Calculated properties

r2SCAN+D3(BJ) run on BiSbS₃ (Cm) finished: average distance from Sb to its 3 nearest neighbors = 2.558 angstrom, average distance from Bi to its 3 nearest neighbors = 2.646 angstrom
PBE run on Fe3NiSb7As (Pm) finished: average distance from Sb to its 3 nearest neighbors = 2.576 angstrom, average distance from As to its 3 nearest neighbors = 2.429 angstrom
r²SCAN run on Al₂InB₃Sb₃As₃ (Cm) finished: average distance from Sb to its 3 nearest neighbors = 2.455 angstrom, average distance from As to its 3 nearest neighbors = 2.295 angstrom